Computed values

| Crystal | Space group | System | Theory | net spin moment [Bohr magnetons per atom] |
|---|---|---|---|---|
| MnAu3Mg | P21/m | lattice parameters set to MnAu3Al values | HSE06 hybrid DFT | 0.89 |
| NdNiO2 | P4/mmm | - | PBEsol+U+SOC | 0.78 |
| RuPtAgAl | F-43m | - | PBEsol+SOC | 0.14 |
| Co5Pd2Ni5 | C2/m | -3% equibiaxial strain in (010), other strain components zero | DFT (PBEsol) | 1.01 |